Simulation summary

| Formula | Space group | Case | Method | Result |
|---|---|---|---|---|
| SrV2O6 (strontium metavanadate) | C2/m | pressure: 6 GPa | DFT-PBEsol | lowest optical phonon at the zone centre (negative if imaginary) 107.0 cm⁻¹; mean electronic relative permittivity 5.371; long-wavelength refractive index (mean over directions) 2.317 |
| ScZrP2 | R-3m | - | DFT (LDA) | formation energy -1.55 eV/atom |
| Ga2GeTe | I-42d | - | DFT-HSE06 | calculated smallest direct gap 1.033 eV |
| NaBe4As3 | R-3m | - | DFT-r2SCAN | volume 16.0 Å³/atom |